Computed values

ordered Ge1.5Si1.5N4 (R3), +1.5% [0001] uniaxial strain
functional: GLLB-SC
remark: doubtful
orientationally averaged effective hole mass (harmonic average): 1.506 m_0

Ti2MnFeIr2Al2 (P-4m2)
functional: rVV10
frequency of the lowest Γ-point optical mode (negative values denote imaginary frequencies): 121.3 cm^-1

Fe1 Zn2 (Pnma)
functional: DFT (r2SCAN)
D(E) averaged from about 0.4 eV below to about 0.4 eV above EF: 0.397 states/eV per atom
spin polarization near the Fermi level: -32.24 %
maximum site-projected spin moment: 2.602 Bohr magnetons

Au3 In2 Ni4 (C2/m)
functional: SevenNet-l3i5 (machine-learned potential)
remark: without LO-TO splitting
top zone-centre optical mode: 206 cm^-1

F6 Ni1 Rh1 (P312)
functional: hybrid DFT (HSE06)
net magnetization: 0.38 μB/atom

Br2 H2 Hf2 O1 Te1 (Pm)
functional: HSE06+D3
lowest photon energy hν with α ≥ 10 μm⁻¹: 2.758 eV
optical reflectivity at a wavelength of 589 nm: 22.34 %
refractive index n (λ = 589 nm): 2.787
absorption index k at 589 nm: 0.113
refractive index n (λ = 193 nm): 2.411
absorption index k at 193 nm: 1.585

Mg1 O3 V1 (Cmcm), -3% (010) biaxial strain, out-of-plane dimension fixed
functional: hybrid DFT (HSE06)
net magnetization: 0.20 μB/atom

ordered ZrPtSe2.5Te1.5 (Pm)
functional: rev-vdW-DF2
cell volume per atom: 24.6 Å^3/atom

Bi1 Hg2 O6 Sb1 (R-3)
functional: mBJ
lowest photon energy hν with α ≥ 10 μm⁻¹: 2.962 eV
optical reflectivity at a wavelength of 589 nm: 16.26 %
refractive index n (λ = 589 nm): 2.352
absorption index k at 589 nm: 0.000
refractive index n (λ = 193 nm): 1.969
absorption index k at 193 nm: 0.948

S1 Sc4 Zr1 (C2/c)
functional: MACE-MPA-0 (machine-learned potential)
B0: 65 GPa

Ba4Zr3TiO12 (P4/mmm), at 2 GPa
functional: DFT-PBEsol
calculated band gap: 1.87 eV

C3 Si2 (Imm2)
functional: GFN1-xTB (tight binding)
cell volume per atom: 10.5 Å^3/atom

CrPt2 (I4/mmm)
functional: rSCAN
cell volume per atom: 14.6 Å^3/atom

In1 N1 Sc1 Y2 (P4/mmm)
functional: DFT-PBEsol
B0: 100 GPa

Hf1 N1 O2 Sc1 (I212121), +1% (001) biaxial strain
functional: hybrid DFT (HSE06)
maximum distance from Hf to its first-shell neighbors: 2.184 Å
out-of-plane strain ε⊥ for the (001) orientation: -0.796 %

Al1 Co3 Mo1 Ta3 (P-6m2)
functional: vdW-DF3-opt1
cell volume per atom: 14.3 Å^3/atom

Cr1 Rh3 (Pm-3m)
functional: mBEEF
calculated band gap: 0.00 eV

Sr2WTiO6 (C2/m)
functional: HISS
D(E) averaged from about 0.2 eV below to about 0.2 eV above EF: 0.240 states/eV per atom

ordered Hf0.75Zr0.25Se2 (R-3m)
functional: BEEF-vdW
lowest photon energy hν with α ≥ 10 μm⁻¹: 1.551 eV
optical reflectivity at a wavelength of 589 nm: 53.43 %
refractive index n (λ = 589 nm): 3.592
absorption index k at 589 nm: 3.125
refractive index n (λ = 193 nm): 1.913
absorption index k at 193 nm: 2.090

RbInBiH (P3m1)
functional: DFT-PBEsol
isotropic shear modulus μ (Hill approximation): 11.53 GPa
Young's modulus E in the Hill approximation: 28.96 GPa
C11: 52.17 GPa
C12: 19.52 GPa
C13: 10.43 GPa
C33: 18.96 GPa

C3 Hf1 Si1 Ti3 (R3m), +1% [0001] uniaxial strain
functional: DFT (r2SCAN)
length of lattice vector a: 3.135 Å
unit-cell parameter c: 34.83 Å
mass per unit volume: 6.487 g/cm^3
mean nearest-neighbour (NN) spacing: 2.219 Å
distance from titanium to the closest atom in its first coordination shell: 2.101 Å
maximum distance from Ti to its first-shell neighbors: 2.251 Å

Hf1 O2 (Pbcn), +1.5% [001] uniaxial strain
functional: evGW@r2SCAN
calculated band gap: 7.19 eV
experiment: unstrained Hf1 O2 (phase not stated): band gap = 5.65 eV (indirect)

Be1 Pb1 Se3 Sn1 (P21/m)
functional: hybrid DFT (HSE06)
calculated direct gap Eg,dir: 1.832 eV

Pb3 Si13 (R3m)
functional: PET-OMat-S (machine-learned potential)
B0: 64 GPa

Pb7 S1 Se4 Te2 (R-3m), ε = +1.6% along [11-20], all other strain components zero
functional: DFT-PBEsol
remark: doubtful
orientationally averaged effective hole mass (harmonic average): 0.111 m_0

Ga1 Ir1 (Pnma)
functional: hybrid DFT (HSE06)
D(E) averaged from about 0.2 eV below to about 0.2 eV above EF: 0.320 states/eV per atom

MoReS4, sheet, +1.5% biaxial strain in its plane
functional: DFT (LDA)
D(E) averaged from about 0.2 eV below to about 0.2 eV above EF: 0.532 states/eV per atom

MgSn2HgTe4 (P2/m)
functional: PET-MAD-S 1.6 (machine-learned potential)
isotropic shear modulus μ (Hill approximation): 17.24 GPa
Young's modulus E in the Hill approximation: 45.61 GPa
Voigt-Reuss-Hill Poisson ratio ν_VRH: 0.323
longitudinal wave velocity of the polycrystalline aggregate: 3.130 km/s
transverse acoustic velocity vT in polycrystalline form: 1.600 km/s
Debye temperature ΘD from the average sound velocity: 171.8 K

In1 Mg4 Ni3 (P4/mmm), in the Mg4Pd3In lattice
functional: LDA (VWN)
D(E) averaged from about 0.2 eV below to about 0.2 eV above EF: 0.530 states/eV per atom

Ge2 Hf2 Ru1 (P4/mbm)
functional: DFT (r2SCAN)
cell volume per atom: 17.0 Å^3/atom

Ca1 Mg2 P2 (I4/mmm)
functional: MACE-MPA-0 (machine-learned potential)
cell volume per atom: 21.5 Å^3/atom

Cl6 In2 La1 Tl1 (R3)
functional: DFT (r2SCAN)
remark: doubtful: it relaxed to a cell whose proportions differ from the given one's by over 8%
C13: 6.68 GPa
C33: 4.61 GPa
C44: 3.56 GPa
Voigt-Reuss-Hill Poisson ratio ν_VRH: 0.379
longitudinal wave velocity of the polycrystalline aggregate: 1.764 km/s
transverse acoustic velocity vT in polycrystalline form: 0.779 km/s